First-principles data

Task: estimate the PET-MAD-S 1.6 (machine-learned potential) result for cubic MgAgCuIn in F-43m, cubic (remark: without LO-TO splitting).
Answer: highest zone-center phonon frequency 222 cm-1

Task: estimate the PET-MAD-S 1.6+D3(BJ) (machine-learned potential) result for trigonal HfRuI6 in P-31m, trigonal.
Answer: formation energy -0.99 eV/atom

Q: What does r²SCAN+rVV10 give for monoclinic SnPb3F4Br4 in Cm, monoclinic (+1.6% strain along [010], no Poisson relaxation)?
A: The lowest optical phonon at the zone centre (negative if imaginary) is 24.73 cm⁻¹.

Q: What does DFT (r2SCAN) give for BaSr in P-3m1?
A: The resistivity times mean free path, ρλ (in the basal plane) is 31.07 10⁻¹⁶ Ω m² and the resistivity times mean free path, ρλ (along c) is 37.81 10⁻¹⁶ Ω m².

Task: estimate the DFT (PBEsol) result for orthorhombic Ba2Au3Ga in Pmm2, orthorhombic (remark: without LO-TO splitting).
Answer: highest zone-center phonon frequency 180 cm-1

Task: estimate the DFT (LDA) result for cubic LiCu2Si in Fm-3m, cubic (external pressure of 10 GPa).
Answer: lowest optical phonon at the zone centre (negative if imaginary) 173.2 cm⁻¹

Q: What does DFT (PBEsol) give for CsMgI3 in P63/mmc?
A: The volume is 39.8 Å³/atom.

Q: What does vdW-DF3-opt1 give for cubic SnTe (-2.25% strain along [001], no Poisson relaxation)?
A: The energy relative to the unstrained cell is 7.761 meV/atom and the uniaxial stress, positive in tension is -3.471 GPa.

Task: estimate the DFT (r2SCAN) result for trigonal Cd5MgSTe5 in P3m1, trigonal.
Answer: hole mass (harmonic mean over directions) 0.305 m_e

Task: estimate the DFT (r2SCAN) result for tetragonal TaZnAl2 in I-4m2, tetragonal (using the WZnAl2 cell parameters).
Answer: calculated band gap 0.00 eV

Q: What does DFT (PBEsol) give for trigonal LiAg2Al3Te6 in P31m, trigonal?
A: The formation energy is -0.33 eV/atom.

Task: estimate the DFT (r2SCAN) result for rhombohedral Lu2Al2GaN5 in R-3m, rhombohedral (uniaxial [1-100] strain of -3.6%).
Answer: volume 10.4 Å³/atom

Q: What does hybrid DFT (HSE06) give for Mg4TaO5 in I4/m?
A: The calculated band gap is 0.00 eV.

Task: estimate the DFT (r2SCAN) result for rhombohedral RbMgAs3O6 in R3, rhombohedral.
Answer: density 3.507 g/cm³, mean distance to the nearest neighbour 1.858 Å, lattice constant a 9.480 Å, lattice constant c 7.856 Å and mean distance from the As site to its 2 nearest neighbours 1.746 Å

Q: What does DFT (LDA) give for rhombohedral InGeTe2 in R-3m, rhombohedral (uniaxial [1-100] strain of -0.5%)?
A: The density of states within about 0.2 eV of the Fermi level is 0.402 states/eV per atom, the mean Fermi velocity is 7.702 10⁵ m/s, the energy relative to the unstrained cell is 0.092 meV/atom and the uniaxial stress, positive in tension is -0.254 GPa.

Q: What does HISS give for tetragonal YScIn2N4 in P4mm, tetragonal (remark: without LO-TO splitting)?
A: The highest zone-center phonon frequency is 668 cm-1.